First-principles data

At the PBEsol+DMFT level, ZrHf2Mo in P4/mmm, No. 123 shows a max. long-lived d moment (PM state) of 0.212 Bohr magnetons, a maximum equal-time d-shell moment of 1.740 Bohr magnetons and a quasiparticle mass renormalisation of 1.055.